formula; symmetry; case; functional; remark; result
tetragonal Mo5Ge3; No. 140; wavelength: 250, thickness: 10; PBEsol, from the optical spectrum; -; plasma energy of the free electrons 3.12 eV
tetragonal Ca3SnTe4; No. 123; -; r2SCAN with the gap of HSE06, with independent particles; -; "film's extinction coefficient k at 248 nm 1.85; film's refractive index n at 248 nm 2.10"
monoclinic K3Nd(PO4)2; No. 11; -; r2SCAN+rVV10; -; "shear modulus 28 GPa; Young's modulus 74 GPa"
Mg6TiO8; Fm-3m; -; HSE06; -; energy of formation -2.87 eV/atom
rhombohedral SrBiMnFeO6; No. 146; -; PBEsol+U, on the structure from r2SCAN+U; -; electronic permittivity 9.52
ScRuGe; P-62m; -; r2SCAN, for the best-conducting or the mean polarisation; above a zero of ε1 at 0.63 eV that is too damped to count; energy of the lowest plasmon for the best-conducting or the mean polarisation 19.10 eV
monoclinic Mo3Al8; No. 12; -; r2SCAN with spin-orbit coupling; -; inversion energy by r2SCAN (negative if inverted) 0.10 eV
tetragonal Zn2GeTe4; No. 82; -; r2SCAN+rVV10; -; volume 29.7 Å³/atom
orthorhombic RhBe2; No. 70; -; r²SCAN; -; net moment 0.00 μB/atom
(110) orthorhombic TiGeO4 surface; No. 65; -; r2SCAN+rVV10; -; surface energy 1.30 J/m2
orthorhombic AgZn2InS4; No. 31; temperature: 300; Boltzmann equation in r2SCAN; -; "mean lattice thermal conductivity at 300 K by the Boltzmann equation in r2SCAN 3.81 W/(m K); lattice thermal conductivity in its worst direction at 300 K by the Boltzmann equation in r2SCAN 3.50 W/(m K); ratio of the best direction's lattice thermal conductivity to the worst's at 300 K by the Boltzmann equation in r2SCAN 1.16; mean width of the phonons, as a share of their frequency, at 300 K by the Boltzmann equation in r2SCAN 1.55 %; share of the lattice thermal conductivity that is tunnelling between modes at 300 K by the Boltzmann equation in r2SCAN 2.93 %"
rhombohedral GdBiTe3; No. 160; temperature: 300; Boltzmann equation in PET-OMat, on a structure that the potential relaxed and DFT didn't; without scattering by spins; "mean lattice thermal conductivity at 300 K by the Boltzmann equation in a learned potential 1.67 W/(m K); lattice thermal conductivity in its best direction at 300 K by the Boltzmann equation in a learned potential 2.26 W/(m K); lattice thermal conductivity in its worst direction at 300 K by the Boltzmann equation in a learned potential 0.48 W/(m K); ratio of the best direction's lattice thermal conductivity to the worst's at 300 K by the Boltzmann equation in a learned potential 4.67; mean lattice thermal conductivity with one isotope of each element at 300 K by the Boltzmann equation in a learned potential 1.68 W/(m K); lattice thermal conductivity along a at 300 K by the Boltzmann equation in a learned potential 2.26 W/(m K)"
monoclinic Zr8O2N3; No. 12; -; Boltzmann equation in r2SCAN; "without scattering by electrons; metallic, and in good metals electrons carry most of the heat; the lattice part leaves out scattering by electrons, so may be too high"; "electronic thermal conductivity by Wiedemann Franz at 300 K (r2SCAN) 9.10 W/(m K); ratio of the best direction's lattice thermal conductivity to the worst's at 300 K by the Boltzmann equation in r2SCAN 1.15; lattice thermal conductivity in its worst direction at 300 K by the Boltzmann equation in r2SCAN 13.30 W/(m K); mean lattice thermal conductivity in r2SCAN at 300 K 14.4 W/(m K)"
tetragonal MnCo2Ga3; No. 123; -; r²SCAN; -; "mean ε2 of the transitions between bands from 800 to 2500 nm 35.0; mean absorption of a small sphere in water from 700 to 1350 nm 6.2 μm² per μm³; mean absorption of a small sphere in water from 400 to 700 nm 16.9 μm² per μm³"
(110) tetragonal Zr5VSb2 surface; No. 140; -; r²SCAN; -; surface energy 1.28 J/m2
tetragonal Sr3Cr2O7; No. 139; -; r2SCAN+U; -; energy of formation -2.74 eV/atom